DFT results

PbH2S2 (space group P-3m1) was studied in r2SCAN+rVV10, where its density equals 4.374 g/cm³, its mean distance to the nearest neighbour equals 1.675 Å, its lattice constant a equals 4.614 Å, its lattice constant c equals 5.630 Å and its mean distance from the Pb site to its 6 nearest neighbours equals 2.985 Å.